Sr2ThAg2S5 in C2/m was studied in r2SCAN+D4, where its volume equals 24 Å³/atom.
Within DFT-r2SCAN, Hg4ZnS5 in I-4m2 (+0.5% uniaxial strain along [100]) is found to have a lattice constant c of 29.34 Å, a density of 6.928 g/cm³, a mean distance to the nearest neighbour of 2.503 Å, a shortest distance from Hg to its first shell of neighbours of 2.558 Å, a longest distance from Hg to its first shell of neighbours of 2.562 Å and a mean transverse strain of -0.177 %.
Within vdW-DF2, inverse perovskite Sr3PbO (remark: without LO-TO splitting) is found to have a top optical phonon of 227 cm-1.
Within DFT-HSE06, Ca3W2N6 in I4/mmm (-3.6% equibiaxial strain in (001), other strain components zero) is found to have a density of states within about 0.4 eV of the Fermi level of 0.053 states/eV per atom, an energy relative to the unstrained cell of 50.34 meV/atom and a mean in-plane stress, positive in tension of -17.93 GPa.